| Crystal | Case | Functional | Remark | E_des(etch product) [eV] |
|---|---|---|---|---|
| (0001) LaF3 surface | reaction La(N2H4)* + 3 F* → La vacancy + LaF3(N2H4)(g) at a top La atom (originally bonded to 9 F), 1.33 nm² cell | r2SCAN+rVV10 | not checked against measurements | 6.30 |
| α-AlF3(11-20) | reaction Al(hfac)3* → Al vacancy + Al(hfac)3(g) at a top Al atom (originally bonded to 5 F), 1.39 nm² cell | ωB97M-V//r2SCAN+rVV10 | not checked against measurements; a state may be metastable | 3.42 |
| amorphous Al2O3 surface with an F coverage of 7.2 nm⁻² | reaction Al(CO)2* + 3 F* → Al vacancy + AlF3(CO)2(g) at a top Al atom (originally bonded to 2 O and 2 F), 1.11 nm² cell | rev-vdW-DF2//r2SCAN+rVV10 | not checked against measurements; a state may be metastable; one patch of a glass that a learned potential made; the surface is metastable, as it has a lower form | 1.37 |
| amorphous HfO2 surface with an F coverage of 6.7 nm⁻² | reaction HfCl* + 3 F* → Hf vacancy + HfF3Cl(g) at a top Hf atom (originally bonded to 5 F and 1 O), 1.19 nm² cell | rev-vdW-DF2//r2SCAN+rVV10 | not checked against measurements; one patch of a glass that a learned potential made; the surface is metastable, as it has a lower form | 3.36 |